| Crystal | Functional | Remark | Minimum Ir distance at the step's foot [Å] | Bader partial charge at the base of the step [e] | Hirshfeld spin moment, absolute value, at the step's foot [μB] |
|---|---|---|---|---|---|
| isolated Ir adatom at an In-alloyed B-type step edge on Ir(111) (In in alternate edge sites) | r2SCAN+rVV10 | the adatom is metastable, as it's lower once it enters or rearranges the surface; the added element's arrangement is assumed | 2.48 | -0.19 | 0.08 |